First-principles data

PBEsol on HSE06 geometries predicts that a N interstitial defect (N_i) in bixbyite In2O3 [#206] (charge +2, spin 1/2, about C1 symmetry, nucleus: In with 6 O at 2.10 to 2.27 Å, 2.85 Å from the atom with the most spin) (remark: the isotropic part lacks core polarization) has an isotropic ¹¹⁵In hyperfine coupling a of 107 MHz and an axial ¹¹⁵In hyperfine coupling b (A∥ = a + 2b) of 3.39 MHz.